Computed values

At the rev-vdW-DF2 level, the reaction Ir(acac)* → Ir* + acac* on Ir(111) (acac: acetylacetonate) shows a length of the breaking Ir-O bond in the transition state of 2.53 Å, a TS imaginary mode frequency with a frozen slab (absolute value) of 75 cm^-1, a Q_ads^TS (Bader, net) of -0.32 e and a ZPE difference between transition state and initial state of -0.03 eV.